Computed values

## gas-phase reaction SeH(OtBu) → SeH(OH) + Me2C=CH2
ωB97M(2)//PBE0-D3(BJ) results
remark: not checked against measurements
ΔrH(298 K): 75.0 kJ/mol

## the aqueous cleavage of the B-O bond of BF2-OSi(OH)3 (a cluster model of borosilicate glass) by acid hydrolysis with H3O⁺, 3 further explicit waters, etchant at 1 mol/L, associative path
ωB97M-V/C-PCM//B3LYP-D4 results
remark: this method missed its lab check; in ωB97M-V/SMD it lies below a neighboring minimum, so is no barrier from that side; probably too high, as the hydronium must stay beside the bond
Gibbs free energy of the second transition state (H transfer) relative to the separated reactants at 25 °C: 23.3 kJ/mol

## the aqueous cleavage of the Hf-O bond of Hf(OH)3-OHf(OH)3 (a cluster model of HfO2) by F⁻, no further explicit waters, etchant at 1 mol/L, a path on which the metal first binds the new group
PBE0-D3(BJ)/SMD//B3LYP-D4 results
remark: this method missed its lab check; includes the metal's uptake of water; the metal may hold too few waters; with so few waters the separated reactants lie too high, so the etchant seems too reactive; forms with a further bridge, which can be much lower, were left out
Gibbs energy change ΔG for forming the prereaction complex from the separated reactants at 25 °C: -47.3 kJ/mol
free energy of the Hf–F bond-forming transition state TS1 relative to the isolated reactants at 25 °C: -31.3 kJ/mol
free energy of intermediate 1 (bond not yet cleaved, new ligand other than water bound to the metal) at 25 °C with respect to the separated reactants: -101.2 kJ/mol
Gibbs free energy of the second transition state (H transfer) relative to the separated reactants at 25 °C: -0.5 kJ/mol
ΔG(separated reactants → Int2) at 25 °C, with the bond still intact and a new ligand other than water on the metal: -50.7 kJ/mol
ΔG(TS3, Hf–O cleavage) vs. separated reactants at 25 °C: -3.4 kJ/mol

## reaction H₃PO₄ + Si(OH)(OSiH₃)₃ → H₂O + Si(OSiH₃)₃(OP(O)(OH)₂) in water, pure water as a continuum only, non-dissociated solutes at 1 mol/L
LC-ωPBE-D3(BJ)/SMD//B3LYP-D4 results
remark: checked against only a few measurements
Gibbs free energy of reaction at 25 °C: 2.5 kJ/mol

## Ta in Im-3m, C trapped at a vacancy, C next to 6 Ta, including the vacancy's formation, C taken from diamond
DFT-r2SCAN results
remark: not checked against measurements
heat of solution without zero-point correction: 1.38 eV

## one fluorine atom introduced into the amorphous Ti₃₅Al₁₅N₅₀ structure, averaged over cells
r2SCAN on a learned potential's geometries results
remark: a learned potential made the glass
mean hop length along the easiest endless path: 1.5 Å

## breakup of the free negative ion GaH₃(C₂H₄)⁻ into GaH₂(C₂H₄)⁻ and H fragments
ωB97M-V//ωB97X-D3(BJ) results
remark: not checked against measurements
ΔE of dissociation at 0 K: 2.22 eV

## amorphous SiO₂ with an amorphous HfO₂ overlayer, Si atom (bonded to 1 H at 1.46 Å and 3 O at 1.60 to 1.64 Å; bonded to the added H; 1.0 Å into the amorphous SiO2 from the interface) at interstitial H (charge -1; 2.3 Å into the amorphous SiO2 from the interface) in a stack
HSE06 ΔSCF results
remark: atoms' shifts narrowly missed their lab check; one small model of the interface; the frozen core made Si's shifts 12% too large in test molecules
Si 2p core-level shift relative to the same atom in the defect-free structure: -1.40 eV

## amorphous In-Ga-Zn oxide (In:Ga:Zn = 5:1:6), O atom (bonded to 1 In and 3 Zn; 2.90 Å from the defect) at an O vacancy holding one H (charge -1; as H on metal; the missing O was bonded to 1 In and 3 Zn; nearest metals Zn at 1.6 Å, Zn at 1.8 Å, In at 2.0 Å, Zn at 2.2 Å and Zn at 3.1 Å)
HSE06 on r2SCAN geometries results
remark: such values missed their lab check; a learned potential made the glass; it may ionize in a larger cell; metals trap two of the electrons, and in HSE06 such forms are almost never as stable as charge +1
nuclear quadrupole coupling constant C_Q of ¹⁷O: -2.90 MHz

## gaseous GeMe(vinyl), name: methyl(vinyl)germanium
binary-encounter-Bethe (BEB) theory on Hartree-Fock orbitals with an ωB97M-V threshold results
remark: not checked against measurements
peak electron-impact TICS: 11.8 Å²
incident electron energy at maximum ionization cross section: 64 eV

## the reaction chain-C6* → 2 CCC* on Si-terminated NiSi2(111), chain-C6: a chain of bare carbon atoms
optB88-vdW//rev-vdW-DF2 results
remark: the same calculation in rev-vdW-DF2 missed its lab check; the surface itself rearranges; a much lower path may exist
activation barrier relative to the adsorbed reactant: 2.54 eV

## 5-atom Ni cluster on α-SiO₂(101) (cristobalite) with a surface F density of 4.9 nm⁻²
r2SCAN+rVV10 results
remark: this method missed its lab check; reactions weren't searched for, so a lower one may exist
energy of the surface-bond-breaking configuration relative to the lowest-energy intact configuration: 0.03 eV